{"formula": "CaAg₃Cl₆", "sg": "P1̄, No. 2", "xc": "r2SCAN+rVV10", "ΔE to next VB (same spin) [eV]": 0.00}
{"formula": "Tl₂CeAcSe₄", "sg": "P2/m, No. 10", "xc": "r2SCAN+rVV10", "ΔE to next VB (same spin) [eV]": 0.57, "energy spacing ΔE between the α- and β-spin valence-band tops [eV]": 0.57}
{"formula": "Rb₃LiPtO₄", "sg": "C2/c, No. 15", "xc": "r²SCAN", "ΔE to next VB (same spin) [eV]": 0.12}
{"formula": "SrCrO₃", "sg": "P4/mbm, No. 127", "xc": "r2SCAN+U", "ΔE to next VB (same spin) [eV]": 0.00}
{"formula": "Bi2FeTiO6", "sg": "C2/c", "xc": "r2SCAN+U", "ΔE to next VB (same spin) [eV]": 0.91}
{"formula": "C₃₀H₂₀Co₂N₆O₈", "sg": "P1̄, No. 2", "xc": "r2SCAN+rVV10", "ΔE to next VB (same spin) [eV]": 0.13}
{"formula": "K5EuTaP4", "sg": "Cc", "xc": "r2SCAN+rVV10", "ΔE to next VB (same spin) [eV]": 0.00, "energy spacing ΔE between the α- and β-spin valence-band tops [eV]": 1.18}
{"formula": "Mg₂TaVO₆", "sg": "P2₁/m, No. 11", "xc": "r2SCAN+U", "ΔE to next VB (same spin) [eV]": 0.00}
{"formula": "Fr₃TcO₃", "sg": "P2₁/m, No. 11", "xc": "r2SCAN+rVV10", "ΔE to next VB (same spin) [eV]": 0.01}
{"formula": "La₄MnOS₆", "sg": "P6₃mc, No. 186", "xc": "r²SCAN", "ΔE to next VB (same spin) [eV]": 0.00}
{"formula": "NpH₃CPO₅", "sg": "P1̄, No. 2", "xc": "r2SCAN+rVV10", "ΔE to next VB (same spin) [eV]": 0.98}
{"formula": "Tl₃Ba₂USe₆", "sg": "C2/m, No. 12", "xc": "r2SCAN+rVV10", "ΔE to next VB (same spin) [eV]": 0.00}